Calculated properties

1. Fe3Te8 (iron telluride) (space group #148): DFT (PBEsol) DOS within ~0.4 eV of E_F 0.710 states/eV per atom, spin polarization around the Fermi energy -24.87 %, largest atomic spin magnetic moment 0.466 μ_B
2. Zr2TaNbTe8 (zirconium tantalum niobium telluride) (space group #164), neutral Zr vacancy, 36-atom cell: r2SCAN meta-GGA DOS within ~0.4 eV of E_F 0.523 states/eV per atom
3. Co2AlSi2 (cobalt aluminum silicide) (space group #164), Re substituting for Co, 1 in 12: vdW-DF-C09 DOS within ~0.4 eV of E_F 0.403 states/eV per atom
4. titanium monoaluminide (TiAl) (space group #156), Ta substituting for Ti (site 1 of 5), 1 in 20: DFT (PBEsol) DOS within ~0.4 eV of E_F 0.873 states/eV per atom